Calculations on Hg3CdS2Se2 (space group Cmm2) (on the lattice of Hg3ZnS2Se2) with PET-OMAD-S (machine-learned potential) (remark: without LO-TO splitting) yield an ω_max(Γ) of 288 cm^-1. With PBEsol, we obtain for trigonal ordered Sn0.25Si0.25Ge0.5 (space group P3m1, No. 156) (uniaxial strain ∥ [1-100]: +4.5%) (remark: doubtful: differences from other cells or methods may come from unequal k-meshes, smearings or other settings; without LO-TO splitting) an ω_max(Γ) of 368 cm^-1. Calculations on rhombohedral AlB4N5 (space group R3m, No. 160) (at 20 gigapascals) with PBEsol (remark: without LO-TO splitting) yield an ω_max(Γ) of 1306 cm^-1. Calculations on hexagonal ordered V2Si0.5Sn0.5C (space group P-6m2, No. 187) (lattice parameters set to V4GaSnC2 values) with PET-MAD-S 1.6 (machine-learned potential) (remark: without LO-TO splitting) yield an ω_max(Γ) of 624 cm^-1. With PBEsol, we obtain for tetragonal AlNiCo2 (space group P4/mmm, No. 123) (uniaxial strain ∥ [110]: -3%) (remark: without LO-TO splitting) an ω_max(Γ) of 395 cm^-1. Calculations on TaNbSi4 (space group Cm) with PBEsol (remark: without LO-TO splitting) yield an ω_max(Γ) of 393 cm^-1. With PBEsol, we obtain for trigonal TiHf2SiC4 (space group P3m1, No. 156) (remark: without LO-TO splitting) an ω_max(Γ) of 756 cm^-1. Calculations on orthorhombic ordered Mg0.2Hg0.8Se0.2Te0.8 (space group Imm2, No. 44) (at 4 gigapascals) with GAM (remark: without LO-TO splitting) yield an ω_max(Γ) of 270 cm^-1.